Simulation summary

NaCl (110) surface, 4.0 Å film / DFT (PBEsol) / mean distance to the nearest neighbour: 2.635 Å / distance between the film's outermost nuclei: 2.070 Å / shortest distance between two atoms: 2.635 Å
ordered Zr0.5Ti0.5O2 (100) surface (I-4m2, #119), 5.8 Å film / DFT (PBEsol) / mean distance to the nearest neighbour: 1.895 Å / distance between the film's outermost nuclei: 4.851 Å / shortest distance between two atoms: 1.749 Å
wurtzite MgTe (11-20) surface, 11.5 Å film / DFT (PBE) / mean distance to the nearest neighbour: 2.771 Å / distance between the film's outermost nuclei: 9.557 Å / shortest distance between two atoms: 2.731 Å
ZrVNi4 (C2/m), (100) surface, 15.5 Å film / DFT (PBEsol) / mean distance to the nearest neighbour: 2.459 Å / distance between the film's outermost nuclei: 14.06 Å / shortest distance between two atoms: 2.404 Å
FePd3 (Pmmm), (110) surface, 6.7 Å film / DFT (PBE) / mean distance to the nearest neighbour: 2.659 Å / distance between the film's outermost nuclei: 4.580 Å / shortest distance between two atoms: 2.588 Å
Se (110) surface (Pbam, #55), 18.1 Å film / DFT (PBEsol) (remark: doubtful: differences from other cells or methods may come from unequal k-meshes, smearings or other settings) / mean distance to the nearest neighbour: 2.413 Å / distance between the film's outermost nuclei: 17.16 Å / shortest distance between two atoms: 2.381 Å
CdGeN2, film, in (11-20) orientation,, about 8 Å thick (on the ordered crystal's own axes), with Pb for the outermost Cd / DFT (PBEsol) / mean distance to the nearest neighbour: 1.927 Å / height between the outermost atoms: 7.734 Å / distance from a replaced site to the nearest atom of the rest of the film: 2.285 Å
AlGa2P2Sb (11-20) surface (P3m1, #156), 4.1 Å film / DFT (PBE) / mean distance to the nearest neighbour: 2.371 Å / distance between the film's outermost nuclei: 3.102 Å / shortest distance between two atoms: 2.308 Å
CoMnV2Sb2 (11-20) surface (R3m, #160), 8.3 Å film / DFT (PBE) (remark: doubtful) / mean distance to the nearest neighbour: 2.348 Å / distance between the film's outermost nuclei: 6.834 Å / shortest distance between two atoms: 2.194 Å
Ni3Mg4 (001) surface (C2/m, #12), 16.0 Å film / DFT (r2SCAN) / mean distance to the nearest neighbour: 2.465 Å / distance between the film's outermost nuclei: 14.30 Å / shortest distance between two atoms: 2.211 Å
Mg3SeTe2 (10-10) surface (P63mc, #186), 3.9 Å film / DFT (PBE) / mean distance to the nearest neighbour: 2.630 Å / distance between the film's outermost nuclei: 2.342 Å / shortest distance between two atoms: 2.510 Å
L10 CuAu (110) surface, 16.0 Å film / DFT (PBEsol) / mean distance to the nearest neighbour: 2.658 Å / distance between the film's outermost nuclei: 13.99 Å / shortest distance between two atoms: 2.631 Å